Calculated properties

Q: What does r²SCAN+rVV10 give for a Pca2_1 Hf0.5Zr0.5O2 (111) slab in vacuum (3 cation layers) (polar axis [001], Hf planes alternating with Zr planes, O → 2 F substitution at a coverage of 4 per 45 Å² on each surface) (remark: the same calculation in HSE06 missed its lab check; it may have no barrier to the lower form; only metastable; the k-mesh can miss a band edge)?
A: The bulk-referenced IP on the negative side of the polarization is 9.95 eV.

Task: estimate the LAK on r²SCAN geometries result for a Ga atom (bonded to 4 O; to 5 O without the defect; 2.53 Å from the defect) at an O vacancy holding two H (charge +2; as one H on metal and a hydroxyl; the missing O was bonded to 3 Ga; nearest metals Ga at 1.6 Å, Ga at 2.6 Å, Ga at 3.0 Å, Ga at 3.3 Å and Ga at 3.3 Å) in amorphous GaZnO_x (Ga/Zn = 5/1) (remark: such values missed their lab check; a learned potential made the glass).
Answer: ⁷¹Ga quadrupole coupling C_Q (eQV_zz/h) 16.5 MHz

Task: estimate the r²SCAN+rVV10//rev-vdW-DF2 result for HCN adsorbed on Si-terminated tetragonal WSi2(112) precovered with 12.1 N per nm² (1.24 nm² cell) (remark: the same calculation in rev-vdW-DF2 missed its lab check on clean surfaces; the surface itself rearranges; the layer rearranges into a lower form than its reference; the layer has a lower arrangement that the search missed; may include a further rebuilding of the surface).
Answer: energy of adsorption (negative = exothermic) -2.49 eV

Task: estimate the HSE06 on r²SCAN geometries result for an O atom (bonded to 4 In; 3.09 Å from the defect) at an O vacancy holding two H (charge 0; as two H on metals; the missing O was bonded to 2 In and 1 Ga; nearest metals Ga at 1.7 Å, In at 2.2 Å, In at 2.2 Å, In at 3.6 Å and Ga at 3.7 Å) in amorphous InGaO_x (In/Ga = 1/1) (remark: such values missed their lab check; a learned potential made the glass).
Answer: ¹⁷O QCC (C_Q) -2.18 MHz

Task: estimate the r²SCAN result for Cd on Ru's site at the coherent twin boundary on (111) in Ru [Fm-3m] (remark: not checked against measurements; the reference site may not be converged).
Answer: segregation energy at the site closest to the fault plane (negative = bound) 0.397 eV and E_seg at the most stable site near the fault, negative for binding -0.093 eV

Q: What does HSE06 give for interstitial Pt in zinc-blende GaAs [F-43m] (charge +1, spin 1/2, about C1 symmetry, nucleus: As with 1 Pt at 2.36 Å and 3 Ga at 2.44 to 2.75 Å, with the most spin)?
A: The ⁷⁵As NQCC is 92.2 MHz, the quadrupole asymmetry parameter is 0.72, the local spin population from Voronoi analysis is 0.427 electrons, the s-projected spin magnetization within the atom's PAW sphere is 0.006 electrons and the net p-electron spin within the atom's projector augmented-wave sphere is 0.214 electrons.

Task: estimate the PBEsol result for the band of the bend of OH bonded to Hf and Si (one mode per cell) at the reacting site before the step O-HfCl3* + Me2NNH2 → O-HfCl2(NHNMe2)* + HCl (earlier: HfCl4 binds at O-H and loses Cl as HCl) on α-cristobalite SiO2(101) with a single-silanol density of 4.9 nm⁻² (cell covering 1.6 square nanometres) (remark: such values missed their lab check in r2SCAN+rVV10).
Answer: harm. freq. 1152 1/cm

Task: estimate the transition-state theory with Eckart tunneling on CCSD(T)//ωB97X-D3(BJ) result for the gas-phase protolysis Sn(OH)Cl3 + H2O → Sn(OH)2Cl2 + HCl (remark: the same calculation in ωB97M-V missed its lab check on rates; its basis overbinds saddles with such heavy atoms, so the barrier is probably too low).
Answer: log10 of the high-pressure-limit rate constant (cm³ molecule⁻¹ s⁻¹) at 100 °C -21.7, log10 of the high-pressure-limit rate constant (cm³ molecule⁻¹ s⁻¹) at 200 °C -20.0, log10 of the high-pressure-limit rate constant (cm³ molecule⁻¹ s⁻¹) at 300 °C -18.9 and log10 of the high-pressure-limit rate constant (cm³ molecule⁻¹ s⁻¹) at 400 °C -18.1

Task: estimate the RPBE-D3//r²SCAN+rVV10 result for clean monoclinic HfO2(001) substrate after SiF4 adsorption (coverage 0.95 per nm², reacted: split into SiF3 (on Hf and O) and F (on Hf), 1 Si-F bond opened) (remark: not checked against measurements; the surface is metastable, as it has a lower form; other products may be lower).
Answer: reactive adsorption energy from the gas (negative if exothermic) -2.26 eV

Task: estimate the r²SCAN result for an O atom (bonded to 2 In and 2 Ga; 3.85 Å from the defect) at interstitial H (charge -1; as H on metal; nearest metals Ga at 1.7 Å, In at 1.9 Å, Ga at 3.1 Å, Ga at 3.2 Å and In at 3.2 Å) in amorphous In-Ga oxide (In:Ga = 1:2) (remark: not checked against measurements; a learned potential made the glass; usually not the lowest form at this charge; includes a lasting rearrangement of the glass; without the cell's charged background, about 0.2 eV higher per unit of positive charge; with the core hole its sign may differ).
Answer: initial-state O 1s core-level binding energy shift relative to the O average in the defect-free film -0.18 eV and O 1s BE shift (initial state only, same atom, defective minus pristine) -0.14 eV

Q: What does HSE06 on r²SCAN geometries give for an O atom (neighbours Ga at 1.95 Å (which has 4 O), Ga at 1.95 Å (4 O), In at 2.25 Å (5 O), Zn at 2.32 Å (4 O); 1.58 Å from the defect) at an O vacancy (charge +2; the missing O was bonded to 1 In, 1 Ga and 1 Zn; nearest metals Ga at 1.9 Å, Zn at 2.1 Å, In at 3.0 Å, In at 3.1 Å and In at 3.4 Å) in amorphous oxide with a metal composition of In:Ga:Zn = 1:2:1 (remark: such values missed their lab check; a learned potential made the glass; the structure isn't a minimum in HSE06; includes a lasting rearrangement of the glass; the sign means little, as η is near 1)?
A: The ¹⁷O QCC (C_Q) is 3.34 MHz and the η (EFG) is 0.94.

Q: What does r²SCAN give for a Zn atom (with a share of the trapped electrons; neighbours O at 1.95, 1.99 and 1.99 Å; nearest metal Zn at 2.38 Å; 2.07 Å from the defect) at an O vacancy (charge 0; the missing O was bonded to 5 Zn; nearest metals Zn at 1.9 Å, Zn at 2.0 Å, Zn at 2.1 Å, Zn at 2.4 Å and Zn at 2.6 Å) in amorphous GaZnO_x (Ga/Zn = 1/5) (remark: a learned potential made the glass)?
A: The s-electron gain inside the atomic sphere vs. the same atom with no defect is 0.06.

Task: estimate the ωB97X-D3(BJ) result for the transition state of the gas-phase reaction Hf(CH3)2Cp2 + Si(CH3)(OSiH3)3 → Hf(CH3)3Cp + Si(OSiH3)3(cyclo[CHCHCHCHCH]) (singlet path; second reactant: a molecular model of a methyl; surface modeled: a low-k organosilicate).
Answer: bond-forming Si···C distance 1.89 angstrom and Mayer's bond order for the nascent silicon-carbon bond 0.98

Task: estimate the r²SCAN result for a Zn atom (bonded to 4 O; 3.81 Å from the defect) (the lower in shift of 2 such) at an O vacancy (charge 0; the missing O was bonded to 2 Ga and 1 Zn; nearest metals Ga at 1.5 Å, Ga at 1.6 Å, Zn at 1.9 Å, Ga at 3.5 Å and Zn at 3.5 Å) in amorphous oxide with a metal composition of In:Ga:Zn = 1:3:2 (remark: not checked against measurements; a learned potential made the glass; with the core hole its sign may differ).
Answer: initial-state Zn 1s core-level binding energy shift relative to the Zn average in the defect-free film 0.16 eV and Zn 1s BE shift (initial state only, same atom, defective minus pristine) -0.03 eV

Q: What does r²SCAN give for an O atom (bonded to 2 In and 1 Zn; 3.66 Å from the defect) at an O vacancy with one H 2.3 Å away (charge -1; as H on metal; the missing O was bonded to 3 In and 1 Ga; the metals nearest to the vacant site are In at 1.9 Å, In at 1.9 Å, Ga at 2.1 Å, In at 2.6 Å and Ga at 3.6 Å) in InGaZnO4 in the amorphous phase (remark: not checked against measurements; a learned potential made the glass; it may ionize in a larger cell; metals trap two of the electrons, and in HSE06 such forms are almost never as stable as charge +1; without the cell's charged background, about 0.2 eV higher per unit of positive charge; with the core hole its sign may differ)?
A: The initial-state O 1s core-level binding energy shift relative to the O average in the defect-free film is -0.19 eV and the O 1s BE shift (initial state only, same atom, defective minus pristine) is 0.22 eV.

Task: estimate the harmonic transition-state theory on rev-vdW-DF2 result for the reaction Mo(NH3)Cp2* → MoCp2* + NH3* on Mo/N-terminated β-Mo2N(001) (remark: this method missed its lab check on barriers; an adsorbate's ring lies on the surface, and has nearly left its metal; the barrier may be far too high, as the path may not begin at the reactant's lowest pose).
Answer: log10 of the forward rate constant in s⁻¹ at 200 °C 5.7, log10 of the forward rate constant in s⁻¹ at 300 °C 6.9 and log10 of the forward rate constant in s⁻¹ at 400 °C 7.8

Q: What does HSE06 give for the (Ti_{Mg}–Li_{Mg}) defect complex in rock-salt magnesium oxide (charge 0, spin 1/2, about Cs symmetry, nucleus: O with 1 Ti at 2.07 Å and 5 Mg at 2.12 to 2.20 Å, 2.07 Å from the atom with the most spin)?
A: The smallest-magnitude principal value of the ¹⁷O hyperfine tensor is 1.13 MHz, the intermediate-magnitude principal value of the ¹⁷O hyperfine tensor is 1.86 MHz, the largest-magnitude principal value of the ¹⁷O hyperfine tensor is 2.00 MHz and the core correction A1c to the ¹⁷O Fermi-contact hyperfine coupling is -1.22 MHz.

Task: estimate the DD-PBE0 on HSE06 geometries result for the (La_{Al}–Hf_{Al}) defect complex in corundum (alumina) (charge 0, spin 1/2, about C3 symmetry, nucleus: La with 9 O at 2.16 to 2.98 Å, part of the defect, 3.0 Å from the atom with the most spin).
Answer: local spin population from Voronoi analysis 0.131 electrons

Task: estimate the r²SCAN result for a Zn atom (neighbours O at 1.90, 2.00 and 2.05 Å; H at 1.62 Å; nearest metal In at 2.75 Å; 1.62 Å from the defect) at an O vacancy holding one H (charge -1; as H on metal; the missing O was bonded to 3 In and 1 Zn; nearest metals In at 2.0 Å, In at 2.0 Å, Zn at 2.3 Å, In at 2.5 Å and In at 3.7 Å) in amorphous In-Ga-Zn oxide (In:Ga:Zn = 5:1:3) (remark: not checked against measurements; a learned potential made the glass; it may ionize in a larger cell; metals trap two of the electrons, and in HSE06 such forms are almost never as stable as charge +1; without the cell's charged background, about 0.2 eV higher per unit of positive charge; with the core hole its sign may differ).
Answer: initial-state Zn 1s core-level binding energy shift relative to the Zn average in the defect-free film -0.01 eV and Zn 1s BE shift (initial state only, same atom, defective minus pristine) 0.20 eV

Q: What does r²SCAN ΔSCF give for an O atom (neighbours Zn at 1.90 Å (which has 4 O), Zn at 1.98 Å (4 O), Zn at 2.00 Å (4 O), In at 2.13 Å (5 O)) in amorphous InZnO_x (In/Zn = 1/1) (quenched structure 7, no defects) (remark: not checked against measurements; a learned potential made the glass)?
A: The O 1s BE shift vs. mean O BE of the defect-free film is 0.08 eV.

Q: What does HSE06 ΔSCF on r²SCAN geometries give for a Zn atom (with a share of the trapped electrons; neighbours O at 1.95, 2.02 and 2.02 Å; nearest metal In at 2.55 Å; 4.16 Å from the defect) at interstitial H (charge -1; as a hydroxyl; nearest metals Zn at 2.4 Å, Zn at 2.4 Å, Zn at 2.7 Å, Zn at 2.7 Å and Zn at 3.0 Å) in amorphous In-Zn oxide (In:Zn = 1:5) (remark: not checked against measurements; a learned potential made the glass; it may ionize in a larger cell; metals trap two of the electrons, and in HSE06 such forms are almost never as stable as charge +1; includes a lasting rearrangement of the glass; without the cell's charged background, about 0.2 eV higher per unit of positive charge)?
A: The Zn 2p BE shift vs. mean Zn BE of the defect-free film is -0.21 eV.

Task: estimate the HSE06 result for B_{Zr} in monoclinic zirconia [P21/c, No. 14] (remark: the host's gap may be too narrow; not checked against measurements).
Answer: ε(3+/2+) − Ev 0.38 eV and Ec − ε(3+/2+) 4.91 eV

Task: estimate the r²SCAN on r²SCAN+rVV10 geometries result for a surface Ir atom (bonded to H and 9 Ir, and to Si of the adsorbate; 1.1 Å below the adsorbate-free surface's top heavy atom) beside reacted SiH2(NMe2)2 (split into C4H12N2Si (on Ir and O), H (on O) and H (on Ir)) on O-covered Ir(111) (0.25 ML, fcc sites, 2×2) (at a coverage of 0.98/nm²) (remark: other products may be lower).
Answer: ground-state Bader charge of Ir -0.61 e and QTAIM charge of Ir in the presence of the core hole, including the hole's charge -0.71 e

Q: What does r²SCAN give for Nb-segregated Mo(110)/Ti(0001) coincidence interface (one solute atom per 1.05 nm², with Ti strained 1.4% and -0.6% to fit a 15:14 surface-cell match at 0.4° rotation) (remark: not checked against measurements; an idealized interface, with no sites tried inside the Ti; the partner has distorted; may depend strongly on the coverage; the host has moments that may be an artifact)?
A: The E_seg^FS, solute from a bulk substitutional site in Mo to the Mo fracture surface (negative = binding) is -0.19 eV.